DFT results

We ran binary-encounter-Bethe (BEB) theory on Hartree-Fock orbitals with an ωB97M-V threshold on gaseous MoCl5(OMe2) (name: pentachloro(dimethyl ether)molybdenum) (remark: not checked against measurements; its ionization threshold is unsure; Hartree-Fock's electronic state may differ from DFT's) and found that its total electron-impact ionization cross section Q_ion(70 eV) is 26.0 Å², its total electron-impact ionization cross section Q_ion(100 eV) is 25.3 Å², its total electron-impact ionization cross section Q_ion(200 eV) is 20.1 Å², its total electron-impact ionization cross section Q_ion(500 eV) is 11.8 Å² and its total electron-impact ionization cross section Q_ion(1000 eV) is 7.13 Å².
When gaseous AlMe3(PH3) (name: trimethyl(phosphine)aluminium) is calculated with binary-encounter-Bethe (BEB) theory on Hartree-Fock orbitals with an ωB97M-V threshold (remark: not checked against measurements), the total electron-impact ionization cross section Q_ion(70 eV) is 17.5 Å², the total electron-impact ionization cross section Q_ion(100 eV) is 16.5 Å², the total electron-impact ionization cross section Q_ion(200 eV) is 12.5 Å², the total electron-impact ionization cross section Q_ion(500 eV) is 7.10 Å² and the total electron-impact ionization cross section Q_ion(1000 eV) is 4.24 Å².
We ran binary-encounter-Bethe (BEB) theory on Hartree-Fock orbitals with an ωB97M-V threshold on gaseous FeCl2(CO)3 (name: tricarbonyldichloroiron) (remark: not checked against measurements; Hartree-Fock's electronic state may differ from DFT's; a ground state's spin is unsure) and found that its total electron-impact ionization cross section Q_ion(70 eV) is 16.2 Å², its total electron-impact ionization cross section Q_ion(100 eV) is 16.3 Å², its total electron-impact ionization cross section Q_ion(200 eV) is 13.7 Å², its total electron-impact ionization cross section Q_ion(500 eV) is 8.49 Å² and its total electron-impact ionization cross section Q_ion(1000 eV) is 5.29 Å².
When gaseous SeH(OtBu) (name: (tert-butoxo)hydridoselenium) is calculated with binary-encounter-Bethe (BEB) theory on Hartree-Fock orbitals with an ωB97M-V threshold (remark: not checked against measurements), the total electron-impact ionization cross section Q_ion(70 eV) is 16.0 Å², the total electron-impact ionization cross section Q_ion(100 eV) is 15.6 Å², the total electron-impact ionization cross section Q_ion(200 eV) is 12.4 Å², the total electron-impact ionization cross section Q_ion(500 eV) is 7.25 Å² and the total electron-impact ionization cross section Q_ion(1000 eV) is 4.39 Å².
We ran binary-encounter-Bethe (BEB) theory on Hartree-Fock orbitals with an ωB97M-V threshold on gaseous SiH2(OH2) (name: aquadihydridosilicon) (remark: not checked against measurements) and found that its total electron-impact ionization cross section Q_ion(70 eV) is 7.19 Å², its total electron-impact ionization cross section Q_ion(100 eV) is 6.71 Å², its total electron-impact ionization cross section Q_ion(200 eV) is 5.06 Å², its total electron-impact ionization cross section Q_ion(500 eV) is 2.88 Å² and its total electron-impact ionization cross section Q_ion(1000 eV) is 1.73 Å².
When gaseous AuCl(NH3) (name: amminechlorogold) is calculated with binary-encounter-Bethe (BEB) theory on Hartree-Fock orbitals with an ωB97M-V threshold (remark: not checked against measurements; Hartree-Fock's electronic state may differ from DFT's), the total electron-impact ionization cross section Q_ion(70 eV) is 13.2 Å², the total electron-impact ionization cross section Q_ion(100 eV) is 12.8 Å², the total electron-impact ionization cross section Q_ion(200 eV) is 10.2 Å², the total electron-impact ionization cross section Q_ion(500 eV) is 6.07 Å² and the total electron-impact ionization cross section Q_ion(1000 eV) is 3.70 Å².
We ran binary-encounter-Bethe (BEB) theory on Hartree-Fock orbitals with an ωB97M-V threshold on gaseous ZnCl (name: zinc monochloride) (remark: not checked against measurements) and found that its total electron-impact ionization cross section Q_ion(70 eV) is 6.39 Å², its total electron-impact ionization cross section Q_ion(100 eV) is 6.15 Å², its total electron-impact ionization cross section Q_ion(200 eV) is 4.97 Å², its total electron-impact ionization cross section Q_ion(500 eV) is 3.12 Å² and its total electron-impact ionization cross section Q_ion(1000 eV) is 1.98 Å².
When gaseous Sn(O2CH)2 (name: bis(formato)tin) is calculated with binary-encounter-Bethe (BEB) theory on Hartree-Fock orbitals with an ωB97M-V threshold (remark: not checked against measurements), the total electron-impact ionization cross section Q_ion(70 eV) is 11.6 Å², the total electron-impact ionization cross section Q_ion(100 eV) is 11.8 Å², the total electron-impact ionization cross section Q_ion(200 eV) is 9.96 Å², the total electron-impact ionization cross section Q_ion(500 eV) is 6.15 Å² and the total electron-impact ionization cross section Q_ion(1000 eV) is 3.81 Å².
We ran binary-encounter-Bethe (BEB) theory on Hartree-Fock orbitals with an ωB97M-V threshold on gaseous Ir(SiH3)(CO) (name: carbonyl(silyl)iridium) (remark: not checked against measurements; Hartree-Fock's electronic state may differ from DFT's) and found that its total electron-impact ionization cross section Q_ion(70 eV) is 13.6 Å², its total electron-impact ionization cross section Q_ion(100 eV) is 13.1 Å², its total electron-impact ionization cross section Q_ion(200 eV) is 10.4 Å², its total electron-impact ionization cross section Q_ion(500 eV) is 6.15 Å² and its total electron-impact ionization cross section Q_ion(1000 eV) is 3.74 Å².
We ran binary-encounter-Bethe (BEB) theory on Hartree-Fock orbitals with an ωB97M-V threshold on gaseous CH2FCF2 (name: 1,1,2-trifluoroethyl radical) (remark: not checked against measurements) and found that its total electron-impact ionization cross section Q_ion(70 eV) is 6.04 Å², its total electron-impact ionization cross section Q_ion(100 eV) is 6.51 Å², its total electron-impact ionization cross section Q_ion(200 eV) is 5.96 Å², its total electron-impact ionization cross section Q_ion(500 eV) is 3.93 Å² and its total electron-impact ionization cross section Q_ion(1000 eV) is 2.50 Å².
We ran binary-encounter-Bethe (BEB) theory on Hartree-Fock orbitals with an ωB97M-V threshold on gaseous RuCl2Br2 (name: dibromodichlororuthenium) (remark: not checked against measurements; Hartree-Fock's electronic state may differ from DFT's) and found that its total electron-impact ionization cross section Q_ion(70 eV) is 17.3 Å², its total electron-impact ionization cross section Q_ion(100 eV) is 16.7 Å², its total electron-impact ionization cross section Q_ion(200 eV) is 13.1 Å², its total electron-impact ionization cross section Q_ion(500 eV) is 7.60 Å² and its total electron-impact ionization cross section Q_ion(1000 eV) is 4.58 Å².
When gaseous CH2SiMe3 (name: trimethylsilylmethyl radical) is calculated with binary-encounter-Bethe (BEB) theory on Hartree-Fock orbitals with an ωB97M-V threshold (remark: not checked against measurements), the total electron-impact ionization cross section Q_ion(70 eV) is 14.6 Å², the total electron-impact ionization cross section Q_ion(100 eV) is 14.1 Å², the total electron-impact ionization cross section Q_ion(200 eV) is 10.9 Å², the total electron-impact ionization cross section Q_ion(500 eV) is 6.30 Å² and the total electron-impact ionization cross section Q_ion(1000 eV) is 3.79 Å².
When gaseous WOBr3 (name: tribromooxotungsten) is calculated with binary-encounter-Bethe (BEB) theory on Hartree-Fock orbitals with an ωB97M-V threshold (remark: not checked against measurements; Hartree-Fock's electronic state may differ from DFT's), the total electron-impact ionization cross section Q_ion(70 eV) is 16.0 Å², the total electron-impact ionization cross section Q_ion(100 eV) is 15.4 Å², the total electron-impact ionization cross section Q_ion(200 eV) is 12.0 Å², the total electron-impact ionization cross section Q_ion(500 eV) is 6.96 Å² and the total electron-impact ionization cross section Q_ion(1000 eV) is 4.20 Å².
We ran binary-encounter-Bethe (BEB) theory on Hartree-Fock orbitals with an ωB97M-V threshold on gaseous GeCl(NH2)2 (name: diamidochlorogermanium) (remark: not checked against measurements) and found that its total electron-impact ionization cross section Q_ion(70 eV) is 11.3 Å², its total electron-impact ionization cross section Q_ion(100 eV) is 10.9 Å², its total electron-impact ionization cross section Q_ion(200 eV) is 8.55 Å², its total electron-impact ionization cross section Q_ion(500 eV) is 4.96 Å² and its total electron-impact ionization cross section Q_ion(1000 eV) is 2.99 Å².
When gaseous TeI3 (name: tellurium triiodide) is calculated with binary-encounter-Bethe (BEB) theory on Hartree-Fock orbitals with an ωB97M-V threshold (remark: not checked against measurements), the total electron-impact ionization cross section Q_ion(70 eV) is 19.9 Å², the total electron-impact ionization cross section Q_ion(100 eV) is 18.1 Å², the total electron-impact ionization cross section Q_ion(200 eV) is 12.9 Å², the total electron-impact ionization cross section Q_ion(500 eV) is 7.02 Å² and the total electron-impact ionization cross section Q_ion(1000 eV) is 4.12 Å².
We ran binary-encounter-Bethe (BEB) theory on Hartree-Fock orbitals with an ωB97M-V threshold on gaseous ZnMe(nBu) (name: butyl(methyl)zinc) (remark: not checked against measurements) and found that its total electron-impact ionization cross section Q_ion(70 eV) is 16.6 Å², its total electron-impact ionization cross section Q_ion(100 eV) is 16.3 Å², its total electron-impact ionization cross section Q_ion(200 eV) is 13.2 Å², its total electron-impact ionization cross section Q_ion(500 eV) is 8.00 Å² and its total electron-impact ionization cross section Q_ion(1000 eV) is 4.96 Å².